crystal & symmetry & theory & reflectance (450 nm) [%] & reflectance (550 nm) [%] & reflectance (633 nm) [%] & reflectance (650 nm) [%] \\
\hline
YbAu3 & Pmmn & DFT (r2SCAN) & 52 & 69 & 70 & 70 \\
Sr2Ni3PdSb4 & P-4m2 & DFT (r2SCAN) & 33 & 39 & 50 & 53 \\
Ag₂Au₃Zn₄ & C2/m & DFT (r2SCAN) & 56 & 69 & 88 & 90 \\
Hf₇Sb₂As₂ & Imm2 & DFT (r2SCAN) & 45 & 47 & 51 & 51 \\
Sc6Rh5Pd & Immm & DFT (r2SCAN) & 28 & 44 & 57 & 57 \\
Sc₅Se₆ & C2/m & DFT (r2SCAN) & 21 & 14 & 9 & 8 \\
MgTi₂In₃ & P4/mmm & DFT (r2SCAN) & 57 & 55 & 56 & 55 \\
TbAl2 & Fd-3m & DFT (r2SCAN) & 56 & 64 & 62 & 60 \\
Ba₃Rh₂Bi₄ & C2/m & r2SCAN+rVV10 & 43 & 46 & 48 & 48 \\
LiPtAl2 & Fm-3m & DFT (r2SCAN) & 23 & 27 & 82 & 85 \\
L21 ScNi₂Al & - & DFT (r2SCAN) & 41 & 42 & 40 & 39 \\
Ag₂In₈Ga₃ & Cmmm & DFT (r2SCAN) & 84 & 84 & 84 & 84 \\